DFT results

wurtzite GaN (space group P6_3mc, hexagonal), Cd_Ga–Zn_Ga pair, charge -1, spin 1/2, about C1 symmetry, nucleus: Ga with 4 N at 1.92 to 1.95 Å, 3.54 Å from the atom with the most spin / HSE06 (remark: the isotropic part lacks core polarization) / Fermi contact term for ⁶⁹Ga: -17.7 MHz / dipolar hyperfine coupling T(⁶⁹Ga) (A∥ = A_iso + 2T): 0.37 MHz